Simulation summary

With r2SCAN, we obtain for monoclinic Sc2Pd2Ga3 in C2/m a C11 of 155 GPa, a C12 of 85.9 GPa, a C13 of 90.9 GPa, a C22 of 200 GPa, a C23 of 92.7 GPa and a C33 of 170 GPa.

Calculations on monoclinic Nd5O4(TeO3)2Cl3 in C2/m with r2SCAN yield a C46 of -5.1 GPa.

Calculations on CaZn3 in Pnma with r2SCAN yield a C44 of 29.2 GPa, a C55 of 15.6 GPa and a C66 of 39.9 GPa.

With r2SCAN, we obtain for orthorhombic KLi2BO3 in Pnma a C44 of 20.9 GPa, a C55 of 38.4 GPa and a C66 of 22.0 GPa.